First-principles data

HSE06 on r2SCAN geometries run on non-crystalline In–Ga–Zn oxide with [In]:[Ga]:[Zn] = 2:3:1, In atom (neighbours O at 2.06, 2.10, 2.10, 2.12 and 2.27 Å; nearest metal Zn at 2.99 Å; 5.24 Å from the defect) at an O vacancy (charge +1; the missing O was bonded to 2 Ga and 1 Zn; nearest metals Ga at 1.8 Å, Zn at 2.1 Å, Ga at 2.2 Å, Zn at 2.8 Å and Ga at 3.2 Å) (remark: a learned potential made the glass; it may ionize in a larger cell; this form is never the stable one in HSE06) finished: s-projected atomic spin population (PAW sphere) = 0.006 electrons, p spin population ρ_p inside the atom's PAW sphere = 0.003 electrons, spin-up minus spin-down d occupation in the atom's PAW sphere = 0.001 electrons
LAK on r2SCAN geometries run on Ga-Zn-O in the amorphous phase (Ga:Zn at. ratio 1:1), H atom (neighbours Ga at 1.70 Å (which has 3 O), Ga at 1.75 Å (2 O); nearest O at 2.72 and 2.80 Å) at an O vacancy holding one H (charge 0; as H on metal; the missing O was bonded to 2 Ga and 1 Zn; nearest metals Ga at 1.6 Å, Ga at 1.9 Å, Zn at 2.5 Å, Zn at 3.0 Å and Zn at 3.3 Å) (remark: a learned potential made the glass; this form is never the stable one in HSE06) finished: s-projected atomic spin population (PAW sphere) = 0.027 electrons
LAK on r2SCAN geometries run on amorphous In-Ga-Zn oxide (In:Ga:Zn = 1:2:1), O atom (neighbours Ga at 1.89 Å (which has 5 O), Ga at 1.98 Å (5 O), In at 2.16 Å (5 O); 2.41 Å from the defect) at interstitial H (charge 0; as H on metal; nearest metals Ga at 1.7 Å, Ga at 2.7 Å, In at 2.9 Å, Ga at 3.0 Å and Ga at 3.1 Å) (remark: a learned potential made the glass; this form is never the stable one in HSE06) finished: s-projected atomic spin population (PAW sphere) = 0.003 electrons, p spin population ρ_p inside the atom's PAW sphere = 0.072 electrons
HSE06 on r2SCAN geometries run on non-crystalline In–Ga–Zn oxide with [In]:[Ga]:[Zn] = 2:1:3, In atom (neighbours O at 2.05, 2.06, 2.11, 2.23 and 2.63 Å; nearest metal In at 3.30 Å; 7.67 Å from the defect) at an O vacancy holding one H (charge 0; as H on metal; the missing O was bonded to 3 In and 1 Zn; nearest metals In at 2.0 Å, In at 2.1 Å, Zn at 2.4 Å, Zn at 3.2 Å and Zn at 3.2 Å) (remark: a learned potential made the glass; it may ionize in a larger cell; this form is never the stable one in HSE06) finished: s-projected atomic spin population (PAW sphere) = 0.002 electrons, p spin population ρ_p inside the atom's PAW sphere = 0.000 electrons, spin-up minus spin-down d occupation in the atom's PAW sphere = 0.000 electrons